Simulation summary

Al1 Ba1 Pd2 (space group R-3m, rhombohedral) by r²SCAN → bare intraband plasma frequency ħω_p 4.68 eV, lowest unscreened intraband plasma energy over electric-field directions 2.51 eV, energy of the lowest plasmon mode 6.30 eV, negative of the ratio of the real to the imaginary part of the permittivity at 633 nm 0.50, percentage of solar radiation absorbed by an opaque slab 38 %, VLT (10 nm film) 46 %
Cu2 P1 Sn1 (space group Pmmn, orthorhombic) by r²SCAN → average volume per atom 16.3 Å3/atom
Nb5 Te4 (space group I4/m, tetragonal) by r²SCAN → absorption cross section per unit volume of a small sphere in water from 400 to 700 nm 15 μm²/μm³, absorption cross section per unit volume of a small sphere in water from 700 to 1350 nm 6.5 μm²/μm³
Cd3 Cl8 Rb2 (space group C2/m, monoclinic) by r2SCAN+rVV10 → V_zz(Rb) -4.23 ×10²¹ V/m², Rb quadrupolar asymmetry parameter η_Q 0.33, size of the Rb NMR quadrupolar coupling C_Q 13.7 MHz, highest Rb NQR frequency 6.95 MHz